Q: What does HISS give for the C interstitial (C_i) in monoclinic ZrO2 (net magnetization 1 μB (q = -3), 0 μB (q = -4), metastable geometry for q = -4) (remark: one charge is never the lowest (negative U); the same atoms are lower as another defect; the host also self-traps holes; such values missed their lab check)?
A: The PL band width W(0 K) for hole capture by the -4 state is 0.46 eV.

Q: What does HISS give for C on Si's site next to Ti on Si's site in beta-Si3N4 (P63/m) (net spin 0 μB at charge 0 and 1 μB at charge -1, in a metastable form at charge -1) (remark: such values missed their lab check)?
A: The luminescence band width at 0 K for capture of an electron by the defect with charge 0 is 0.63 eV and the PL band width W(0 K) for hole capture by the -1 state is 0.62 eV.

Q: What does r2SCAN give for Co on La's site in hexagonal La2O3 (P-3m1) (net spin 5 μB at charge +1 and 4 μB at charge 0) (remark: such values missed their lab check)?
A: The luminescence band width at 0 K for capture of an electron by the defect with charge +1 is 0.46 eV.

Task: estimate the HISS result for a N-on-O substitution (N_O) in cubic Y2O3 (Ia-3) (total spin moment of 1 μB in the 0 charge state and 0 μB in the -1 charge state) (remark: the host also self-traps holes; such values missed their lab check).
Answer: PL band width W(0 K) for hole capture by the -1 state 0.55 eV

Q: What does HISS give for a missing Ge atom neighboring a B-on-Ge substitution (v_Ge–B_Ge) in zinc-blende SiGe (ordered alloy, total magnetic moment 0 μB for q = -1 and 1 μB for q = -2, metastable configuration for q = -1) (remark: the same atoms are lower as another defect; the spin is unsure; the pair isn't bound at some charges; such values missed their lab check)?
A: The luminescence band width at 0 K for capture of an electron by the defect with charge -1 is 0.12 eV and the PL band width W(0 K) for hole capture by the -2 state is 0.17 eV.

Task: estimate the r2SCAN result for Ge on Si's site next to interstitial Na in alpha-quartz SiO2 (P3221) (net spin 1 μB at charge 0 and 0 μB at charge -1, in a metastable form at charge -1) (remark: one charge is never the lowest (negative U); such values missed their lab check).
Answer: PL band width W(0 K) for hole capture by the -1 state 0.67 eV

Task: estimate the DD-r2SCAN result for a missing N atom neighboring a P-on-N substitution (v_N–P_N) in Ga1 N1 (total spin moment of 1 μB in the +2 charge state and 0 μB in the +1 charge state) (remark: one charge is never the lowest (negative U); such values missed their lab check).
Answer: luminescence band width at 0 K for capture of an electron by the defect with charge +2 0.41 eV

Q: What does DD-r2SCAN give for N on O's site in cubic Sc2O3 (Ia-3) (net spin 1 μB at charge +4 and 2 μB at charge +3, in a metastable form at charge +4) (remark: may be a broken-symmetry spin state; one charge is never the lowest (negative U); an unsure charge correction; such values missed their lab check)?
A: The luminescence band width at 0 K for capture of an electron by the defect with charge +4 is 0.67 eV.

Q: What does HSE06 give for a missing Si atom neighboring a N-on-C substitution (v_Si–N_C) in 4H-SiC (on a hexagonal C lattice site and a quasi-cubic Si lattice site, total spin moment 1 μB in the 0 charge state and 2 μB in the -1 charge state) (remark: may be a broken-symmetry spin state; such values missed their lab check)?
A: The luminescence band width at 0 K for capture of an electron by the defect with charge 0 is 0.33 eV and the PL band width W(0 K) for hole capture by the -1 state is 0.34 eV.

Q: What does HISS give for a W-on-Ge substitution (W_Ge) in argutite (GeO2) (total spin moment of 1 μB in the +1 charge state and 2 μB in the 0 charge state) (remark: such values missed their lab check)?
A: The PL band width W(0 K) for hole capture by the 0 state is 0.66 eV.

Task: estimate the r2SCAN result for Cl on a lattice site (Cl_C) in C (Fd-3m) (total spin moment of 3 μB in the 0 charge state and 2 μB in the -1 charge state) (remark: the spin is unsure; such values missed their lab check).
Answer: luminescence band width at 0 K for capture of an electron by the defect with charge 0 0.32 eV and PL band width W(0 K) for hole capture by the -1 state 0.35 eV

Q: What does DD-r2SCAN give for Mg on Cu's site in Cu2O (Pn-3m) (net spin 1 μB at charge 0 and 0 μB at charge -1, in a metastable form at charge 0) (remark: such values missed their lab check)?
A: The luminescence band width at 0 K for capture of an electron by the defect with charge 0 is 0.14 eV and the PL band width W(0 K) for hole capture by the -1 state is 0.15 eV.

Task: estimate the DD-r2SCAN result for a Sn-on-Hf substitution neighboring a C-on-O substitution (Sn_Hf–C_O) in monoclinic HfO2 (P2_1/c) (4-fold Hf-coordinated O site, mean distance 2.20 Å, total magnetic moment 2 μB for q = 0 and 1 μB for q = -1, metastable configuration for q = 0) (remark: one charge is never the lowest (negative U); the host also self-traps holes; such values missed their lab check).
Answer: PL band width W(0 K) for hole capture by the -1 state 0.50 eV

Q: What does DD-r2SCAN give for a La-on-Al substitution (La_Al) in alpha-Al2O3 (R-3c) (total spin moment of 1 μB in the +1 charge state and 0 μB in the 0 charge state) (remark: such values missed their lab check)?
A: The luminescence band width at 0 K for capture of an electron by the defect with charge +1 is 0.81 eV.

Task: estimate the DD-r2SCAN result for a Te-on-O substitution (Te_O) in bixbyite In2O3 (total spin moment of 0 μB in the +4 charge state and 1 μB in the +3 charge state) (remark: it has rearranged away from the named sites; one charge is never the lowest (negative U); the host also self-traps holes; such values missed their lab check).
Answer: PL band width W(0 K) for hole capture by the +3 state 0.44 eV

Q: What does DD-r2SCAN give for a Mn-on-Al substitution (Mn_Al) in Al1 N1 (total spin moment of 2 μB in the +2 charge state and 3 μB in the +1 charge state) (remark: such values missed their lab check)?
A: The luminescence band width at 0 K for capture of an electron by the defect with charge +2 is 0.66 eV.

Q: What does HISS give for a Fe-on-Ti substitution (Fe_Ti) in rutile (TiO2) (total spin moment of 5 μB in the -1 charge state and 4 μB in the -2 charge state) (remark: depends on the cell's size; the host also self-traps holes; such values missed their lab check)?
A: The PL band width W(0 K) for hole capture by the -2 state is 0.61 eV.

Task: estimate the DD-r2SCAN result for a P-on-Ga antisite defect (P_Ga) in Ga1 P1 (total spin moment of 0 μB in the +2 charge state and 1 μB in the +1 charge state) (remark: such values missed their lab check).
Answer: luminescence band width at 0 K for capture of an electron by the defect with charge +2 0.14 eV and PL band width W(0 K) for hole capture by the +1 state 0.25 eV

Q: What does HSE06 give for an Au-on-Ga substitution (Au_Ga) in beta-Ga2O3 (Ga site surrounded by 6 O atoms averaging 2.00 Å away, m_tot(q = 0) = 0 μB, m_tot(q = -1) = 1 μB) (remark: the host also self-traps holes; such values missed their lab check)?
A: The PL band width W(0 K) for hole capture by the -1 state is 0.55 eV.

Q: What does DD-r2SCAN give for a missing O atom neighboring a Mg-on-Hf substitution (v_O–Mg_Hf) in Hf1 O4 Zr1 (Pc) (O site, CN = 2 Hf + 1 Zr, ⟨d⟩ = 2.11 Å, M = 1 μB (q = -1) and 0 μB (q = -2), metastable geometry for q = -2) (remark: the host also self-traps holes; such values missed their lab check)?
A: The PL band width W(0 K) for hole capture by the -2 state is 0.51 eV.

Task: estimate the HISS result for C on Si's site next to interstitial N in diamond cubic Si (Fd-3m) (net spin 1 μB at charge 0 and 0 μB at charge -1) (remark: such values missed their lab check).
Answer: PL band width W(0 K) for hole capture by the -1 state 0.20 eV

Task: estimate the HISS result for a W-on-In substitution neighboring a Sn-on-In substitution (W_In–Sn_In) in Ga1 In1 O4 Zn1 (P2/m) (ordered cations, on the In site with 6 O neighbours (mean 2.19 Å) and the In site with 6 O neighbours (mean 2.19 Å), spin 1 μB at q = +3 and 2 μB at q = +2, metastable configuration at q = +2) (remark: the pair isn't bound at some charges; such values missed their lab check).
Answer: PL band width W(0 K) for hole capture by the +2 state 0.54 eV

Q: What does r2SCAN give for a Rh-on-In substitution (Rh_In) in In1 P1 (total spin moment of 0 μB in the +2 charge state and 1 μB in the +1 charge state) (remark: such values missed their lab check)?
A: The luminescence band width at 0 K for capture of an electron by the defect with charge +2 is 0.13 eV.

Q: What does HISS give for a Ga-on-As antisite defect (Ga_As) in As1 Ga1 (total spin moment of 3 μB in the +1 charge state and 2 μB in the 0 charge state) (remark: the spin is unsure; such values missed their lab check)?
A: The luminescence band width at 0 K for capture of an electron by the defect with charge +1 is 0.19 eV.

Q: What does DD-r2SCAN give for the O self-interstitial (O_i) in Mg1 O1 (total spin moment of 1 μB in the +1 charge state and 0 μB in the 0 charge state) (remark: such values missed their lab check)?
A: The luminescence band width at 0 K for capture of an electron by the defect with charge +1 is 0.72 eV.

Q: What does HSE06 give for C on O's site in wurtzite ZnO (P63mc) (net spin 2 μB at charge 0 and 1 μB at charge -1) (remark: such values missed their lab check)?
A: The PL band width W(0 K) for hole capture by the -1 state is 0.38 eV.

Q: What does DD-r2SCAN give for a Fe-on-Al substitution (Fe_Al) in rhombohedral LaAlO3 (total spin moment of 3 μB in the +2 charge state and 2 μB in the +1 charge state) (remark: the spin is unsure; a lower electronic state was found; such values missed their lab check)?
A: The luminescence band width at 0 K for capture of an electron by the defect with charge +2 is 0.49 eV.

Q: What does DD-r2SCAN give for a Re-on-Mo substitution (Re_Mo) in 2H-MoS2 (P6_3/mmc) (total spin moment of 0 μB in the +1 charge state and 1 μB in the 0 charge state) (remark: such values missed their lab check)?
A: The PL band width W(0 K) for hole capture by the 0 state is 0.17 eV.

Q: What does HISS give for Os on Ti's site in tetragonal SrTiO3 (I4/mcm) (net spin 2 μB at charge +2 and 3 μB at charge +1) (remark: depends on the cell's size; may include a distortion of the host itself; such values missed their lab check)?
A: The luminescence band width at 0 K for capture of an electron by the defect with charge +2 is 0.60 eV.